compound  symmetry  system  functional  remark  result
Pd4Ni5  I4/mmm, No. 139  (110)-oriented surface, d_slab = 11.0 Å  hybrid DFT (HSE06)  doubtful: the run may have ended in a false, metastable or unconverged electronic or spin state  electronic density of states near the Fermi level (within about 0.2 eV) 0.296 states/eV per atom; spin polarisation in the vicinity of the Fermi level -26.50 %; maximum site-projected spin moment 1.329 μ_B
Zr2NiP2  P6_3/mmc, No. 194  -  r2SCAN+rVV10  -  electronic density of states near the Fermi level (within about 0.2 eV) 0.179 states/eV per atom